Computed values

crystal, case, method, remark, ¹⁷O C_Q [MHz], η (EFG)
a-InGaZnO4, "O atom (bonded to 2 In, 1 Ga and 1 Zn; 3.67 Å from the defect) at an O vacancy (charge 0; the missing O was bonded to 1 In, 1 Ga and 1 Zn; nearest metals In at 1.8 Å, Zn at 1.9 Å, Ga at 2.3 Å, In at 2.9 Å and In at 3.5 Å)", r²SCAN, such values missed their lab check; a learned potential made the glass, 2.05, 0.81